DFT results

| crystal | symmetry | case | functional | remark | result |
|---|---|---|---|---|---|
| Sc8CoCu2 | C2/m | (010) surface, ending in Sc8CoCu2 over Sc8CoCu2 | r²SCAN | - | scalar surface stress ½ Tr f (positive if tensile) 1.2 N/m |
| SrBa2TeO6 | C2/m | (20-1) surface, half a plane of Sr termination above BaO2, from the bulk band edges | r²SCAN | - | electron affinity χ -0.96 eV |
| Zn3TeS2 | Cc | (33-1) surface, Zn2TeS2 termination above Zn, from the bulk band edges | r²SCAN | - | IP 5.77 eV |
| TbTc2 | P63/mmc | (10-11) surface, ending in half a plane of Tc over TbTc | r²SCAN | - | E_vac − E_F 2.97 eV |
| RbH2PO3 | P21/c | Sr_Rb, crystallographic site 4e, x/a = 0.05, y/b = 0.02, z/c = 0.23 | DD-RSH-CAM | - | charge-state transition level (+/-) referenced to the VBM 8.27 eV; charge-state transition level (+/-) under the CBM 2.93 eV |
| Co2CaP2 | I4/mmm | (001) surface, half a plane of Ca termination above P | r²SCAN | - | scalar surface stress ½ Tr f (positive if tensile) 1.8 N/m |
| NbCrCa2O6 | P21/c | - | r2SCAN+U | - | formation energy -3.13 eV atom⁻¹ |
| half-Heusler SnCoTa | - | Sb_Sn, in the growth limit that most favours this defect | r2SCAN with HSE06 band edges | further charges may be stable | defect formation energy with E_F halfway between the VBM and CBM -0.52 eV |